{"compound": "ordered GaSb₀.₂₅P₀.₇₅", "space_group": "P6₃mc", "method": "DFT-LDA", "calculated bandgap energy [eV]": 0.5}
{"compound": "VNi7", "space_group": "P-6m2", "method": "SevenNet-l3i5 (machine-learned potential)", "formation enthalpy [eV atom⁻¹]": -0.2}